When orthorhombic Ba₃FeTiN₄ (space group Pnna) is calculated with r²SCAN, the E_f is -0.96 eV per atom.
When CaTiRhAgBi3 (space group Pmm2) is calculated with r²SCAN, the E_f is -0.40 eV per atom.
In the lab, FeF3 (R-3c) shows a formation enthalpy of -1042 kJ/mol, or -2.7 eV/atom (298 K). We ran r2SCAN+U on orthorhombic iron(III) fluoride (space group Cmcm) and found that its E_f is -2.47 eV per atom.
We ran r2SCAN+rVV10 on orthorhombic Hf₂S₅ (space group Pbcn) and found that its E_f is -1.35 eV per atom.
We ran r²SCAN on orthorhombic Ac₂MoO₅ (space group Pnma) and found that its E_f is -3.05 eV per atom.
When trigonal Lu₂NiGeF₂ (space group P3m1) is calculated with HSE, the E_f is -2.03 eV per atom.
When orthorhombic Ni₄Pd₁₃Sn₃ (space group Pmm2) is calculated with r²SCAN, the E_f is -0.28 eV per atom.
We ran r2SCAN+U on LiVP2O7 (space group C2) and found that its E_f is -2.58 eV per atom.
When hexagonal Ni₂TiSiO₆ (space group P6₃22) is calculated with r2SCAN+U, the E_f is -2.25 eV per atom.
When rhombohedral Fe₃Co₂Rh₃ (space group R3̄m) is calculated with r²SCAN, the E_f is -0.15 eV per atom.
We ran r2SCAN+rVV10 on Cu3CdSbS5 (space group P63/mmc) and found that its E_f is -0.20 eV per atom.
We ran r²SCAN on LaSc3InN5 (space group P1) and found that its E_f is -1.56 eV per atom.
When trigonal BaMn₂N₂ (space group P3) is calculated with r²SCAN, the E_f is -0.64 eV per atom.
When monoclinic LaYGa₂O₆ (space group C2/c) is calculated with r²SCAN, the E_f is -2.89 eV per atom.
When trigonal HfZnP (space group P3m1) is calculated with r2SCAN+rVV10, the E_f is -0.91 eV per atom.
As measured, Cs2O (R-3m) has a formation enthalpy of -82.1 kcal/mol (298 K). We ran r2SCAN+rVV10 on trigonal cesium oxide (space group P3̄m1) and found that its E_f is -1.19 eV per atom.
We ran r2SCAN+U+rVV10 on triclinic CrC₃O₆ (space group P1̄) and found that its E_f is -1.50 eV per atom.
We ran r²SCAN on ZnGa2GeP4 (space group I-4) and found that its E_f is -0.40 eV per atom.
When chromium germanium carbide MAX phase is calculated with GGA-PBEsol, the E_f is -0.16 eV per atom.
We ran r²SCAN on MnPd4AlB2 (space group P-3m1) and found that its E_f is -0.19 eV per atom.
We ran r2SCAN+U on CoMn2WO6 (space group R3) and found that its E_f is -1.97 eV per atom.
We ran r²SCAN on monoclinic NiAlO₂ (space group C2/m) and found that its E_f is -2.24 eV per atom.
When monoclinic CuNbCO₅ (space group P2₁/c) is calculated with r2SCAN+rVV10, the E_f is -1.83 eV per atom.
When trigonal BiAl₃Te₆ (space group P3̄1c) is calculated with r2SCAN+rVV10, the E_f is -0.43 eV per atom.